First-principles data

| Formula | System | Functional | Remark | Result |
|---|---|---|---|---|
| methylated amorphous SiO₂ with 2.8 Si-CH₃/nm² and 1.4 OH/nm² (model of SiOCH) | reaction O-H* + HfCl4 → O-HfCl3* + HCl at a full inhibitor layer of (dimethylamino)trimethylsilane (bound by SiMe3(NMe2) + H* → SiC3H9* + C2H7N; 0.7 per nm²), 1.45 nm² periodic slab model | r2SCAN+rVV10 | not checked against measurements; one patch of a glass that a learned potential made; the slab may have a lower form | E_TS relative to the separated reactants 0.23 eV; activation barrier relative to the adsorbed state 0.68 eV; change in transition-state energy on inhibition, inhibited minus uninhibited, most favourable site on each surface 0.52 eV; ΔE_rxn (separated reactants → adsorbed products) -0.02 eV; reaction energy including product desorption, relative to the separated reactants 0.33 eV |
| amorphous HfO2 with 6.7 OH per nm² | reaction O-H* + HfI4 → O-HfI3* + HI at a full inhibitor layer of butanethiol (bound by BuSH + OH* → C4H9S* + H2O; 3.3 per nm²), 1.19 nm² cell | ωB97M-V//r2SCAN+rVV10 | not checked against measurements; one patch of a glass that a learned potential made | E_TS relative to the separated reactants -0.03 eV; activation barrier relative to the adsorbed state 1.53 eV; change in transition-state energy on inhibition, inhibited minus uninhibited, most favourable site on each surface 2.23 eV; ΔE_rxn (separated reactants → adsorbed products) -0.20 eV; reaction energy including product desorption, relative to the separated reactants 0.02 eV |
| bare Ru(0001) surface | reaction HfCp(OMe)3 → C8H13HfO3* + H* (by C-H scission; HfCp(OMe)3 = (cyclopentadienyl)trimethoxohafnium) at a full inhibitor layer of butanethiol (bound by BuSH → C4H9S* + ½ H2; 5.7 per nm²), 1.57 nm² periodic slab model | rev-vdW-DF2//r2SCAN+rVV10 | not checked against measurements; from a constrained structure, not a true saddle; the inhibitors move aside, over an unknown barrier | E_TS relative to the separated reactants 3.89 eV; activation barrier relative to the adsorbed state 4.34 eV; change in transition-state energy on inhibition, inhibited minus uninhibited, most favourable site on each surface 5.72 eV |
| a-Si₃N₄ with an areal density of 4.3 per nm² for NH₂ and 4.3 per nm² for NH | reaction N-H* + Ru(EtCp)2 → N-Ru(EtCp)* + EtCpH (Ru(EtCp)2 = bis(ethylcyclopentadienyl)ruthenium) at a full inhibitor layer of benzoic acid (bound by PhCOOH + NH2* → C7H5O2* + NH3; 4.3 per nm²), less one molecule per cell,, 1.16 nm² periodic slab model | optB88-vdW//r2SCAN+rVV10 | not checked against measurements; from a constrained structure, not a true saddle; its edge-sharing tetrahedra may be unusually reactive; one patch of a glass that a learned potential made; the slab has a lower form | E_TS relative to the separated reactants 4.34 eV; activation barrier relative to the adsorbed state 5.39 eV; change in transition-state energy on inhibition, inhibited minus uninhibited, most favourable site on each surface 3.05 eV |
| bare W(110) surface | reaction Ru(EtCp)(dmpd) → Ru(dmpd)* + EtCp* (Ru(EtCp)(dmpd) = (2,4-dimethylpentadienyl)(ethylcyclopentadienyl)ruthenium), 1.13 nm² periodic slab model | r2SCAN+rVV10 | this method missed its lab check on barriers; a higher saddle may lie on the way; crowded by its periodic images; the saddle may be that of another motion | E_TS relative to the separated reactants -3.31 eV |
| bare Mo(110) | reaction Mo(NtBu)2(NMe2)2 → Mo(NtBu)2(NMe2)* + NMe2* (Mo(NtBu)2(NMe2)2 = bis(tert-butylimido)bis(dimethylamido)molybdenum) at a full inhibitor layer of aniline (bound by aniline → C6H6N* + ½ H2; 2.6 per nm²), less one molecule per cell,, 1.54 nm² cell | r2SCAN+rVV10 | not checked against measurements; an unconfirmed saddle | E_TS relative to the separated reactants -0.82 eV; activation barrier relative to the adsorbed state 0.32 eV; change in transition-state energy on inhibition, inhibited minus uninhibited, most favourable site on each surface 3.83 eV |
| amorphous Al2O3 with 7.2 OH per nm² | reaction [C4H10O3P]* + Mo(CO)6 → [C4H10O3P]Mo(CO)5* + CO at a full inhibitor layer of butylphosphonic acid (bound by BuPO3H2 + OH* → PC4H10O3* + H2O; 5.4 per nm²), 1.11 nm² cell | rev-vdW-DF2//r2SCAN+rVV10 | not checked against measurements; a higher saddle may lie on the way; from a constrained structure, not a true saddle; one patch of a glass that a learned potential made; the constraint may raise the top; the reference layer relaxed to a lower form; the slab has a lower form | E_TS relative to the separated reactants 2.04 eV; activation barrier relative to the adsorbed state 2.43 eV |